DFT results

We ran r2SCAN+rVV10 on InAl3Sb4 (P-4m2) and found that its density is 4.65 g/cm³ and its cohesive energy is 3.35 eV/atom.

When rhombohedral Y2Te3 (R-3m) is calculated with r2SCAN+rVV10, the density is 5.39 g/cm³, the energy above competing phases is 74 meV/atom and the cohesive energy is 4.85 eV/atom.

We ran r²SCAN on hexagonal Pr3VO7 (P63) and found that its density is 6.11 g/cm³ and its energy above competing phases is 17 meV/atom.

We ran r2SCAN+rVV10 on trigonal Ga8Se9 (P3m1) and found that its density is 5.10 g/cm³, its energy above competing phases is 24 meV/atom and its cohesive energy is 3.50 eV/atom.

When orthorhombic Fe7AuB7 (Cmcm) is calculated with r²SCAN, the density is 8.43 g/cm³, the energy above competing phases is 31 meV/atom, the cohesive energy is 5.51 eV/atom and the states at Fermi level is 0.45 per eV per atom.

When monoclinic CaNiVO5 (C2/c) is calculated with r2SCAN+U, the density is 4.02 g/cm³, the energy above competing phases is 67 meV/atom and the states at Fermi level is 0.07 per eV per atom.

We ran r²SCAN on cubic Th3Ni3Sb4 (I-43d) and found that its density is 10.15 g/cm³, its energy above competing phases is -184 meV/atom and its cohesive energy is 5.20 eV/atom.

When tetragonal Ti16Nb4N20H (P-4) (no spin) is calculated with r²SCAN, the density is 6.00 g/cm³, the cohesive energy is 6.52 eV/atom and the states at Fermi level is 0.407 per eV per atom.